Computed values

gaseous VS, name: vanadium monosulfide by CCSD(T)//ωB97X-D3(BJ) (remark: not checked against measurements) -> vertical ionization energy 7.59 eV, adiabatic ionization energy 7.55 eV, vertical electron affinity 1.27 eV